DFT results

When the aqueous [Ti(H₂O)₇] complex with a net charge of +4 (capped trigonal prismatic, singlet) is calculated with B3LYP-D4/C-PCM with no outer waters, the min. Ti–water bond length is 1.991 Å and the longest Ti–water bond distance is 2.070 Å.